First-principles data

crystal & symmetry & case & functional & E$_{vac}$ − E$_F$ [eV] \\
\hline
EuMg$_2$Ag & Cmcm & (130) surface plane & r²SCAN & 3.30 \\